At the PBEsol0 level, ordered GaP0.75As0.25 (space group Amm2, orthorhombic) shows a calculated widest DOS gap near the Fermi level EF of 2.614 eV and a calculated energy of the lowest unoccupied state relative to the highest occupied state of 2.614 eV. Experiment gives GaP0.75As0.25 (alloy, F-43m) a band gap of 2.12 eV (300 K, indirect, single-crystal epitaxial film, optical measurement). At the DFT-LDA level, a sheet of SnGeSe2 shows an EA of 4.16 eV. According to PBE+D3(BJ), a sheet of Mo3SSe3Te2 (space group Cm) (2 layers) has a calculated E_gap of 1.08 eV. According to PET-OMAD-S (machine-learned potential), ordered In0.125Ga0.375Al0.5P0.75As0.25 (space group Cm, monoclinic) has a V/N of 21.5 Å3/atom.